{"compound": "amorphous HfO₂ with 6.7×10¹⁴ OH/cm²", "system": "reaction O-H* + Hf(NMe2)4 → O-Hf(NMe2)3* + HNMe2 (Hf(NMe2)4 = tetrakis(dimethylamido)hafnium) at a full inhibitor layer of ethanol (bound by EtOH + OH* → C2H5O* + H2O; 5.9 per nm²), less one molecule per cell,, slab cell with a surface area of 1.19 nm²", "method": "optB88-vdW//r²SCAN+rVV10", "remark": "not checked against measurements; one patch of a glass that a learned potential made", "ΔE_r for forming the adsorbed products from the non-interacting reactants [eV]": -0.43}
{"compound": "α-cristobalite SiO₂(101) with 4.9 Q3 silanols (single Si-OH) per nm²", "system": "reaction O-Hf(NEtMe)3* + AcOH → O-Hf(NEtMe)2(OAc)* + HNEtMe (co-reactant's ligand exchange; following O-H* + Hf(NEtMe)4 → O-Hf(NEtMe)3* + HNEtMe; the grafted Hf is bonded to one O and one OH of the surface), lateral cell area of 1.63 nm²", "method": "ωB97M-V//r²SCAN+rVV10", "remark": "not checked against measurements; other bonds change too", "reaction energy after desorption of the gaseous product, relative to the separated reactants [eV]": -2.07, "E_rxn with the gaseous product still adsorbed, relative to the separated reactants [eV]": -1.80}
{"compound": "CH₃OH* → CH₂OH* + H* on Rh(111) precovered with 3.0 CH₂CHCH₂/nm²", "system": "lateral cell area: 1.01 nm²", "method": "rev-vdW-DF2", "remark": "not checked against measurements", "ΔE of reaction with adsorbates at infinite separation [eV]": -0.07}
{"compound": "decomposition of surface-bound SiCH₃ to surface-bound CH₃ and silicon adatom on Mo(110)", "method": "rev-vdW-DF2", "remark": "not checked against measurements", "ΔE of reaction with adsorbates at infinite separation [eV]": -0.04}
{"compound": "the reaction CH3CHC* → CH2CHC* + H* on Ir(211)", "method": "optB88-vdW//rev-vdW-DF2", "remark": "not checked against measurements", "ΔE of reaction with adsorbates at infinite separation [eV]": -0.43}
{"compound": "β-Si₃N₄(0001) with Cl and NH coverages of 6.0 and 6.0 nm⁻²", "system": "reaction Cl* + SiMe3(NMe2) → NMe2* + SiMe3Cl (SiMe3(NMe2) = (dimethylamino)trimethylsilane), slab cell with a surface area of 1.50 nm²", "method": "rev-vdW-DF2//r²SCAN+rVV10", "remark": "not checked against measurements", "ΔE_r for forming the adsorbed products from the non-interacting reactants [eV]": -0.47, "overall energy change of reaction from isolated reactants to isolated products [eV]": -0.18, "by-product desorption energy [eV]": 0.30}
{"compound": "CH₃CHC(ads) → CH₂CHC(ads) + H(ads) on TiSi(210) (Si termination, b < c < a setting)", "method": "r²SCAN+rVV10//rev-vdW-DF2", "remark": "not checked against measurements", "ΔE of reaction with adsorbates at infinite separation [eV]": 0.07}
{"compound": "surface reaction NH₃(ads) + F(ads) → NH₂(ads) + HF(ads) on the Si-terminated (011) surface of MnP-type RhSi (lattice parameters b < a < c)", "method": "optB88-vdW//rev-vdW-DF2", "remark": "not checked against measurements", "ΔE of reaction with adsorbates at infinite separation [eV]": 1.55}